First-principles data

Zr₂TiN in Immm, No. 71 by PET-MAD-S 1.6 (machine-learned potential) => shear modulus (Hill average) 76.54 GPa, Young's modulus (Hill average) 189.8 GPa, Poisson's ratio (Hill average) 0.240, longitudinal speed of sound in a polycrystal 6.135 km/s, transverse speed of sound in a polycrystal 3.589 km/s, elastic Debye temperature 460.2 K
Rb₂HfBr₄I₂ in C2/m, No. 12 by PET-OMat-S (machine-learned potential) => shear modulus (Hill average) 2.20 GPa, Young's modulus (Hill average) 5.84 GPa, Poisson's ratio (Hill average) 0.328, longitudinal speed of sound in a polycrystal 1.442 km/s, transverse speed of sound in a polycrystal 0.730 km/s, elastic Debye temperature 70.51 K
AgTl₄AlSe₈ in P-42m, No. 111 by DFT (PBEsol) => shear modulus (Hill average) 12.46 GPa, Young's modulus (Hill average) 32.33 GPa, elastic constant C11 39.22 GPa, elastic constant C12 22.54 GPa, elastic constant C13 21.15 GPa, elastic constant C33 32.94 GPa
WVSi2 in P4mm by PET-OMAD-S (machine-learned potential) => shear modulus (Hill average) 113.5 GPa, Young's modulus (Hill average) 287.5 GPa, elastic constant C11 289.9 GPa, elastic constant C12 162.4 GPa, elastic constant C13 144.6 GPa, elastic constant C33 365.0 GPa